Computed values

La2CoTiO6 (P21/c) by r2SCAN+U -> nearest neighbours (Ti–O) 1.96 Å, nearest neighbours (Co–O) 2.09 Å, nearest neighbours (La–O) 2.40 Å
LaCeCu2Bi2Sb2 (P4mm) by r2SCAN+rVV10 -> states at the Fermi level 0.38 per eV per atom